DFT-r2SCAN run on tungsten monocarbide (P-6m2), WC-type finished: Bader charge of W (on the site beside 6 C) = 1.46 e, Bader charge of C (on the site beside 6 W) = -1.46 e
transition-state theory on r²SCAN+rVV10 run on non-crystalline Si3N4 with 4.3 surface NH2 and 4.3 surface NH per square nanometer, reaction NH2* + MeSO3H → O3SMe* + NH3 (MeSO3H = methanesulfonic acid), 10 Pa gas pressure, 1.16 nm² cell (remark: not checked against measurements; its edge-sharing tetrahedra may be unusually reactive; one patch of a glass that a learned potential made; the slab has a lower form) finished: Arrhenius activation energy of the gaseous product's desorption step, 250 °C = 0.24 eV, log10 of the pre-exponential factor for product desorption in s⁻¹ at 250 °C = 14.5, log10 k_des (k_des in s⁻¹) for the gaseous product at 250 °C = 12.3
r²SCAN-D4//ωB97X-D3(BJ) run on the gas-phase dissociative electron attachment e⁻ + BiI → Bi + I⁻ (remark: not checked against measurements) finished: 0 K thermochemical limit for the reaction = -0.81 eV
ωB97X-D3(BJ) run on gaseous Ta(CH3O)Cl4 finished: μ_tot = 4.21 D
scalar-relativistic ωB97M-V run on an isolated pair of neutral Mn and Br atoms, lowest electronic state found, relative to the separate atoms (remark: not checked against measurements) finished: pair potential V(r) at r = 1.2 Å = 45.96 eV, pair potential V(r) at r = 1.3 Å = 29.00 eV, pair potential V(r) at r = 1.4 Å = 17.97 eV, pair potential V(r) at r = 1.5 Å = 10.66 eV, pair potential V(r) at r = 1.6 Å = 5.789 eV, pair potential V(r) at r = 1.8 Å = 0.452 eV
DFT-PBEsol run on Ga-doped wurtzite Al0.75Sc0.25N with Ga on 16.7% of cation sites, (0001) film, +2% biaxial strain, one Al28Sc12Ga8N48 SQS (remark: not checked against measurements) finished: basal-plane static dielectric constant at fixed strain = 10.26, static dielectric tensor component ε_33 at fixed strain = 14.27
PBE0-D3(BJ)/SMD//B3LYP-D4 run on aqueous cleavage of the Si-H bond of SiH(SiH3)2-H (a cluster model of silicon) by water (helped by ethylenediamine), 1 M etchant, 3 more waters treated explicitly, associative channel (remark: this method missed its lab check) finished: ΔG‡ at 25 °C (maximum rise in G from the reactants or any prior minimum) = 72.8 kJ mol⁻¹, log₁₀(k_TST/s⁻¹) per bond (25 °C, [etchant] = 1 M) = 0.0
r²SCAN+rVV10 run on bare NiSi(010), in the setting Pnma, whose b is the shortest axis, surface Ni atom (bonded to 4 Si, and to Cl of the adsorbate; 0.1 Å above the adsorbate-free surface's top heavy atom) beside reacted Si2Cl6 (split into Cl4Si2 (on Ni and Si) and 2 × Cl (on Si)), coverage 0.89 per nm² (remark: the thin slab distorts; the surface is metastable, as it has a lower form; other products may be lower) finished: smallest bond length d(Ni–Si) = 2.23 Å, maximum Ni–Si bond length = 2.35 Å, Ni(surface)-Cl(adsorbate) bond distance = 2.54 Å
ωB97M-V//r²SCAN+rVV10 run on a-SiO2, surface OH number density = 4.1 per nm², etch step (*O)2SiF2 + HF(g) → (*O)SiF3 + *OH (HF breaking the Si-O back bond), initial bond lengths at one Si site: Si–F 1.58 and 1.58 Å, Si–O 1.59 and 1.61 Å, cell area 1.45 nm² (remark: r2SCAN+rVV10 missed its lab check on barriers; one patch of a glass that a learned potential made; one site of one small amorphous model; the surface is metastable, as it has a lower form) finished: activation energy E_a, referenced to the adsorbed state = 0.87 eV, transition-state energy relative to the separated reactants = 0.56 eV, activation energy of the reverse reaction = 0.85 eV, overall barrier (largest rise from any state to a later one) = 0.87 eV
rev-vdW-DF2 run on POF3 adsorbed on Ru(0001) (remark: some starts fell apart, so it may be short-lived) finished: nearest surface Ru distance from adsorbate O = 2.08 Å, nearest surface Ru distance from adsorbate P = 2.35 Å, intramolecular O–P bond length of the adsorbed species = 1.84 Å, maximum P–F bond distance in the adsorbate = 1.65 Å
ωB97X-D3(BJ) run on gaseous FeBr(CO)⁺, quintet, cation of: bromo(carbonyl)iron finished: zero-point energy = 0.222 eV, smallest harmonic wavenumber = 16 cm^-1, ω_max (harmonic) = 2375 cm^-1
ωB97M-V//ωB97X-D3(BJ) run on reactant complex of the gas-phase ligand exchange Pt(MeCp)(CH3)3 + AlH3 → PtH(MeCp)(CH3)2 + AlH2(CH3), spin-zero state (remark: not checked against measurements) finished: H_rel (298 K, separated reactants as zero) = -66.0 kJ mol⁻¹
DFT-r2SCAN run on amorphous multicomponent oxide with In, Ga and Zn cations in a mole ratio of 2:1:1, Ga atom (bonded to 5 O at 1.87 to 2.02 Å), undefected host, quenched structure no. 3 (remark: such values missed their lab check; a learned potential made the glass; the sign means little, as η is near 1) finished: ⁷¹Ga QCC (C_Q) = 16.8 MHz, quadrupolar asymmetry parameter η_Q = 0.93
PBEsol ΔSCF on r²SCAN geometries run on BN (F-43m), O on N's site next to interstitial H, charge 0, atom: B with 1 H at 1.11 Å and 3 N at 1.54 Å, 1.1 Å from the defect (remark: such values missed their lab check, which had only other elements) finished: ΔE_B(B 1s) relative to the perfect crystal = -1.49 eV
LAK on r²SCAN geometries run on amorphous multicomponent oxide with In, Ga and Zn cations in a mole ratio of 5:1:6, In atom (bonded to 4 O; 3.24 Å from the defect) at interstitial H (charge +1; as a hydroxyl; nearest metals Zn at 2.6 Å, In at 2.7 Å, In at 2.7 Å, In at 2.9 Å and Zn at 2.9 Å) (remark: such values missed their lab check, which had only other elements; a learned potential made the glass) finished: ¹¹⁵In quadrupolar coupling constant C_Q = 284 MHz
r²SCAN-D4//ωB97X-D3(BJ) run on the gas-phase dissociative ionization e⁻ + Ru(C4H6)(CO)3 → Ru(CO)3⁺ + 1,3-C4H6 + 2 e⁻, ligand: butadiene (remark: not checked against measurements) finished: 0 K thermochemical limit for the reaction = 10.44 eV
DFT-r2SCAN run on baddeleyite-type hafnium dioxide, Ag interstitial (Ag_i), charge +3, atom: Hf with 7 O at 2.02 to 2.25 Å and 1 Ag at 2.63 Å, 2.6 Å from the defect finished: ground-state Bader charge of Hf = 2.59 e, change in Hf Bader charge relative to the perfect crystal = -0.06 e
r²SCAN-D4//ωB97X-D3(BJ) run on Pt(CH3)2 + HCl → PtH(CH3)2Cl (gas phase, oxidative addition) (remark: the same calculation in ωB97M-V missed its lab check on transition metals' reaction enthalpies) finished: enthalpy of reaction at 298 K = -110.2 kJ mol⁻¹
a collision-limit estimate on ωB97M(2)//PBE0-D3(BJ) run on gas-phase reaction SH → S + H (remark: not checked against measurements) finished: log10 of the upper-bound first-order rate constant (s⁻¹) in the high-pressure limit at 200 °C = -23.7, log10 of the upper-bound first-order rate constant (s⁻¹) in the high-pressure limit at 300 °C = -16.9, log10 of the upper-bound first-order rate constant (s⁻¹) in the high-pressure limit at 400 °C = -12.1
DFT-HSE06 run on α-aluminium oxide, Co interstitial (Co_i), spin-polarized, total moment 2 μB at charge state +1 and 1 μB at charge state 0 (remark: one charge is never the lowest (negative U); from an extrapolated curve; such values missed their lab check) finished: E(q = 0, R_eq of q = +1) − E(q = 0, R_eq of q = 0) = 2.21 eV, electron–phonon coupling strength (Huang–Rhys factor) in charge state 0, from the geometry of charge state +1 = 66
PBE0-D3(BJ) run on gas-phase reaction Sb(iPr)Cl2 → SbCl2 + iPr finished: bond dissociation enthalpy, ΔH_298 = 216.0 kJ mol⁻¹, entropy change of the reaction at 298 K and 1 bar = 188 J/(mol K)
r²SCAN ΔSCF on HSE06 geometries run on 4H-SiC/SiO2 heterostructure formed on the polar faces (model no. 3), mean line of the regular Si atoms inside the 4H-SiC in a stack (remark: one small model of the interface) finished: binding-energy separation between the Si 2p core level and the 4H-SiC VBM (calibrated with one measured line) = 99.60 eV
transition-state theory on r²SCAN+rVV10 run on HfSiO4 glass, reaction Hf-O + HCl → Hf-Cl + H-O of one molecule with one Hf-O bond, attack at Hf in 5-fold O coordination, leaving O attached to 1 Si and 1 Hf with a bond angle of 109°, at one 1.99 Å bond selected for a low-energy TS (remark: not checked against measurements; a learned potential made the glass; may be several orders of magnitude too high; the search is unsure in glasses with a metal; the attacked bond doesn't fully break; no tunnelling or back reaction) finished: log10 of the rate constant in s⁻¹ from the pre-reaction complex at 25 °C = 9.8, common logarithm of the rate per bond in s⁻¹ at sorption equilibrium with 1 bar of gas at 25 °C = 9.7
harmonic transition-state theory on r²SCAN+rVV10//rev-vdW-DF2 run on elementary step *SiClN(C(CH3)(NCH(CH3)2))(CH(CH3)2) → *SiN(C(CH3)(NCH(CH3)2))(CH(CH3)2) + *Cl on the Co/Si termination of CoSi(100) (remark: the same calculation in rev-vdW-DF2 missed its lab check on barriers; the slab's lower magnetic state isn't used) finished: log10(k_1/s⁻¹), forward step, T = 200 °C = 9.0, log10(k_1/s⁻¹), forward step, T = 300 °C = 9.8, log10(k_1/s⁻¹), forward step, T = 400 °C = 10.3, log10 k_b (s⁻¹ per site, unit coverages) at 300 °C = 10.5
rev-vdW-DF2 run on reaction Mo((CH3)3CN)* → MoN* + CH3C(CH3)CH3* on Mo/N-terminated β-Mo2N(001) (remark: the barrier may be too low, as DFT didn't follow the whole path) finished: C-N bond length in the transition state (breaking bond) = 2.10 Å, ν_imag of the transition state (magnitude, slab frozen) = 318 cm^-1, total net Bader charge of the adsorbed species in the TS geometry = -0.26 e, ΔZPE‡ (forward) = -0.10 eV
RPBE//r²SCAN+rVV10 run on clean Ge(001)-2×1, reaction PH3(g) → PH2* + H* (dissociative adsorption) at the two atoms of one dimer (bare Ge and bare Ge), 2.56 nm² cell (remark: r2SCAN+rVV10 missed its lab check on barriers) finished: E_a (relative to the adsorbed state) = 0.87 eV, transition-state energy relative to the separated reactants = 0.47 eV, activation energy of the reverse reaction = 1.31 eV
ωB97X-D3(BJ) run on gaseous WO2(OH)(OtBu), name: (tert-butoxo)(hydroxo)dioxotungsten finished: zero-point energy = 3.988 eV
LAK on r²SCAN geometries run on InGaZnO4 in a low-density amorphous state at 4.75 g/cm³, Zn atom (bonded to 4 O at 1.94 to 2.03 Å), undefected host, quenched structure no. 4 (remark: such values missed their lab check; a learned potential made the glass) finished: QCC C_Q for Zn-67 = 43.7 MHz
PBEsol on HSE06 geometries run on HfO2/SiO2/Si(110), mean line of the regular Si atoms inside the amorphous SiO2 on the channel's upper face in a stack (remark: one small model of the interface; the frozen core made Si's shifts 12% too large in test molecules) finished: atom-to-atom standard deviation σ of the Si 2p chemical shift (initial state) = 0.20 eV
r²SCAN+rVV10 run on F-covered Mo(110) (0.9 F atoms per nm² on the terrace), etch step *MoO2 + *F → MoO2F(g) (the Mo is an adatom, and takes F from the terrace), surface area of 1.12 nm² per cell finished: interatomic Mo-F distance in the activated complex (bond made by the reaction) = 2.57 Å, Mo-F distance at the transition state, a bond that the reaction breaks, shorter of two = 2.93 Å, r‡(Mo-F), longer of two cleaved bonds = 3.62 Å, lower bound on the magnitude of the transition-state imaginary frequency = 164 cm^-1
r²SCAN+rVV10 run on Mg/Ta co-doped rocksalt GaN with 33.3% Mg and 16.7% Ta on the cation sites, stress-free, Ga24Mg16Ta8N48 SQS supercell, one configuration finished: ECN(N) = 5.7, mean bond distance of N to its bonded neighbours = 2.132 Å
transition-state theory on rev-vdW-DF2//r²SCAN+rVV10 run on stepped 4H-SiC(0001) surface with bilayer steps, H-terminated except at the reaction site, reaction F* + H* → HF(g) (recombinative desorption) at an atom of a step's edge and a top atom bonded to it (C-F and Si-H), A = 2.62 nm² per surface cell (remark: r2SCAN+rVV10 missed its lab check on barriers) finished: log10(k/s⁻¹) at 1100 °C = 3.3, log10(k/s⁻¹) at 1350 °C = 5.0, log10(k/s⁻¹) at 1600 °C = 6.2